Al2CCl2 in R-3m by r2SCAN+rVV10 => magnetic moment 0.00 μB/atom
perovskite neodymium gallate(1 2 1) slab, atoms: as cut, against: InP by r2SCAN meta-GGA (remark: 4f levels left out) => semilocal ionization energy 8.11 eV, χ (semilocal DFT) 3.59 eV, conduction band offset relative to InP (semilocal DFT) 0.75 eV, semilocal valence band offset (hole barrier) from InP 2.74 eV, barrier height min(Φ_e, Φ_h) from InP at the semi-local DFT level 0.75 eV
RuB144O23 in P3m1 by r2SCAN meta-GGA => volume per atom 7.3 Å^3/atom
Bi2ZnO4 in P42/mbc by r2SCAN+rVV10 => magnetic moment 0.00 μB/atom